Computed values

Calculations on calcium-doped wurtzite ZnO (25% of cation sites) ((0001) thin film, +1% epitaxial strain, one Zn$_{36}$Ca$_{12}$O$_{48}$ SQS supercell, lowest unconstrained path found for ferroelectric switching of 48 f.u.) with HSE06 on r2SCAN+rVV10 geometries (remark: not checked against measurements) yield a switching barrier of 37.0 meV per formula unit.
Calculations on polar orthorhombic (Pca21) Hf$_{0.5}$Zr$_{0.5}$O$_{2}$ with Sr on 3.12% of the cation sites and compensating vacancies on 1.56% of the O sites (-1% biaxially strained (111) film, disorder represented by a single Zr$_{16}$Hf$_{15}$SrO$_{63}$ SQS, concerted polarization flip via Pbcm as the oxygens pass between cations from one side of their plane to the other) with r2SCAN (remark: not checked against measurements) yield a switching barrier of 152.7 meV per formula unit, an energy of the reversed state relative to the start, with the dopants left in place of 0.5 meV per formula unit and a spontaneous polarization (half the charge switched along c) of 65.3 μC/cm².
Calculations on wurtzite Al$_{0.75}$Sc$_{0.25}$N co-doped with Zn (2.08% of cation sites) and Zr (2.08% of cation sites) (0 GPa, one Al$_{34}$Sc$_{12}$ZrZnN$_{48}$ quasirandom supercell, spatially uniform +P to −P switching through P6_3/mmc) with PBEsol (remark: not checked against measurements) yield a switching barrier of 81.4 meV per formula unit, an energy of the reversed state relative to the start, with the dopants left in place of 5.8 meV per formula unit and a spontaneous polarization (half the charge switched along c) of 114.1 μC/cm².
With r2SCAN+rVV10, we obtain for Mg-substituted wurtzite AlN, 6.25% on cation sites, with 2.08% of N sites vacant to compensate (0 GPa, one Al$_{45}$Mg$_{3}$N$_{47}$ quasirandom supercell, spatially uniform +P to −P switching through P6_3/mmc) (remark: not checked against measurements) a switching barrier of 168.2 meV per formula unit and an energy of the reversed state relative to the start, with the dopants left in place of 2.6 meV per formula unit.
With HSE06 on r2SCAN+rVV10 geometries, we obtain for wurtzite Al$_{0.67}$Sc$_{0.33}$N co-doped with Ca (2.08% of cation sites) and Ti (2.08% of cation sites) (stress-free, one Al$_{30}$Sc$_{16}$TiCaN$_{48}$ SQS, most favourable unconstrained ferroelectric reversal path identified in a cell of 48 f.u.) (remark: not checked against measurements) a switching barrier of 64.9 meV per formula unit.
With HSE06 on r2SCAN+rVV10 geometries, we obtain for wurtzite AlN with Li on 16.7% of the cation sites and P on 16.7% of the cation sites (stress-free, one quasi-random Al32Li8P8N48 cell, uniform polarization reversal through the layered hexagonal structure) (remark: not checked against measurements) a switching barrier of 209.9 meV per formula unit.
Calculations on wurtzite AlN co-doped with Ca (4.17% of cation sites) and Ge (4.17% of cation sites) (0 GPa, one Al$_{44}$Ca$_{2}$Ge$_{2}$N$_{48}$ quasirandom supercell, spatially uniform +P to −P switching through P6_3/mmc) with PBEsol (remark: not checked against measurements) yield a switching barrier of 209.7 meV per formula unit, an energy of the reversed state relative to the start, with the dopants left in place of 2.9 meV per formula unit and a spontaneous polarization (half the charge switched along c) of 131.8 μC/cm².
With PBEsol, we obtain for Pca2₁ ZrO$_{2}$ ((101) film, 0% biaxial strain, homogeneous switching with exchange of the polar and spacer layers) (remark: not checked against measurements; another path to the same state is lower) a switching barrier of 72.0 meV per formula unit.